{"compound": "trigonal tellurium", "system": "H interstitial defect", "method": "r2SCAN+rVV10", "closest hydrogen–tellurium distance, charge state +1 [Å]": 1.74, "closest hydrogen–tellurium distance, charge state -1 [Å]": 1.89}